Computed values

* SrPdF₆ in R-3: HSE06 energy of formation -2.43 eV per atom
* Pt2NiGa in P4/mmm: MS-B86bl net moment 0.21 μB per atom